compound & space group & system & method & remark & Fermi-contact hyperfine coupling a for silicon-29 [MHz] & anisotropic ²⁹Si hyperfine constant b (A∥ = a + 2b) [MHz] \\
\hline
silicon (Si) & - & Al_Si–Ni_i, charge 0, spin 1/2, about Cs symmetry, nucleus: Si with 4 Si at 2.34 to 2.45 Å and 1 Ni at 2.38 Å, 2.38 Å from the atom with the most spin, mean of 2 alike & r2SCAN on HSE06 geometries & the isotropic part lacks core polarization & 11.8 & 1.29 \\
Si2N2O & Cmc21 & vacancy of Si, charge +1, spin 1/2, about C1 symmetry, nucleus: Si with 1 O at 1.62 Å and 3 N at 1.71 to 1.74 Å, 3.49 Å from the atom with the most spin & r2SCAN on HSE06 geometries & the state is in doubt; the isotropic part lacks core polarization & 9.39 & -0.33 \\
α-quartz silicon dioxide & - & v_O–v_O, charge -1, spin 1/2, about C2 symmetry, nucleus: Si with 2 O at 1.68 Å and 2 Si at 2.53 Å, with the most spin & HSE & the isotropic part lacks core polarization & -621 & -31.7 \\
4H-silicon carbide & - & Si_C–v_C, 4H polytype, charge -1, spin 1/2, on the quasi-cubic site of C and the quasi-cubic site of C, about C1 symmetry, nucleus: Si with 4 C at 1.87 to 1.89 Å, 3.17 Å from the atom with the most spin & DD-PBE0 on HSE06 geometries & the isotropic part lacks core polarization & -16.6 & -0.42 \\
beta-silicon nitride & - & Si_N–v_N, charge -3, spin 1/2, on the N site with 3 Si at a mean 1.74 Å and the N site with 3 Si at a mean 1.74 Å, about C1 symmetry, nucleus: Si with 4 N at 1.71 to 1.75 Å, 3.23 Å from the atom with the most spin & DD-PBE0 on HSE06 geometries & the isotropic part lacks core polarization & -51.3 & -2.75 \\